Simulation summary

At the r2SCAN level, Fe$_2$CsP$_2$ (I4/mmm) shows a mean density of states in a window of roughly ±0.4 eV centred on E$_F$ of 0.787 states/eV per atom.
At the r2SCAN-L level, a neutral Au interstitial in AuRh$_2$Sc$_5$ (Fmmm) (32-atom host supercell) shows a mean density of states in a window of roughly ±0.4 eV centred on E$_F$ of 0.891 states/eV per atom.
At the vdW-DF2 level, a Ga atom occupying an Al lattice site in AlNiPtLa (R3m) (sublattice concentration 1/8) shows a mean density of states in a window of roughly ±0.4 eV centred on E$_F$ of 0.595 states/eV per atom.
At the MS1 level, an Y atom occupying a Pu lattice site in plutonium trihydride (PuH$_3$) (P6$_3$/mmc) (sublattice concentration 1/6) (remark: not the ground state) shows a mean density of states in a window of roughly ±0.4 eV centred on E$_F$ of 0.941 states/eV per atom, a spin polarisation in the vicinity of the Fermi level of 97.46 %, a net spin magnetic moment per cell of 24.94 μ_B and a highest spin moment of any atom of 4.891 μ_B.
At the PBEsol level, CuPt$_4$Se$_8$ (R$\bar{3}$m) shows a mean density of states in a window of roughly ±0.4 eV centred on E$_F$ of 0.238 states/eV per atom.
According to r2SCAN+rVV10, TiWC$_2$ (P31m) has a mean density of states in a window of roughly ±0.4 eV centred on E$_F$ of 0.407 states/eV per atom.
At the HISS level, neutral Ca on the Sr site in In$_2$Pd$_4$CaSr (P$\bar{6}$m2) (32-atom host supercell) shows a mean density of states in a window of roughly ±0.4 eV centred on E$_F$ of 0.387 states/eV per atom.
At the HISS level, a neutral Sc interstitial in Sc$_4$Sb$_3$Se (Cmmm) (32-atom host supercell) shows a mean density of states in a window of roughly ±0.4 eV centred on E$_F$ of 0.294 states/eV per atom.
According to optB88-vdW, a neutral Ge-on-Ir antisite in Ca3Ir4Ge4 (I-43m) (33-atom cell) has a mean density of states in a window of roughly ±0.4 eV centred on E$_F$ of 0.291 states/eV per atom.
According to HSE06, Nb4AlGeC2 (P-6m2) has a mean density of states in a window of roughly ±0.4 eV centred on E$_F$ of 0.306 states/eV per atom, a shear modulus (VRH average) of 116.6 GPa, a Young's modulus (Voigt–Reuss–Hill average) of 293.2 GPa, an elastic stiffness c11 of 324.4 GPa, an elastic stiffness c12 of 123.3 GPa and an elastic stiffness c13 of 153.2 GPa.
According to r2SCAN+SOC, Ge substituting for Si in Y2RuFeSi2 (P-4m2) (1 in 8) has a mean density of states in a window of roughly ±0.4 eV centred on E$_F$ of 0.702 states/eV per atom.
At the r2SCAN level, an Al atom occupying a Ge lattice site (site 2 of 3) in Ni$_6$ZrGe$_6$ (P$\bar{3}$1m) (sublattice concentration 1/18) shows a mean density of states in a window of roughly ±0.4 eV centred on E$_F$ of 0.610 states/eV per atom.
According to HSE06, Cu$_4$Au$_3$AgPt$_6$ (P1) has a mean density of states in a window of roughly ±0.4 eV centred on E$_F$ of 0.372 states/eV per atom.
At the PBEsol level, a neutral Au interstitial in Au6CuInSn8 (P-3m1) (48-atom cell) shows a mean density of states in a window of roughly ±0.4 eV centred on E$_F$ of 0.364 states/eV per atom.
At the EV93 level, a Re atom occupying a Nb lattice site in RhNb (P4/mmm) (sublattice concentration 1/16) shows a mean density of states in a window of roughly ±0.4 eV centred on E$_F$ of 0.808 states/eV per atom.
At the BEEF-vdW level, a neutral Ti-on-Co antisite (site 2 of 4) in TiWCo8Al2 (P3m1) (36-atom cell) shows a mean density of states in a window of roughly ±0.4 eV centred on E$_F$ of 1.300 states/eV per atom, a spin polarisation in the vicinity of the Fermi level of -22.64 %, a net spin magnetic moment per cell of 19.59 μ_B and a highest spin moment of any atom of 1.351 μ_B.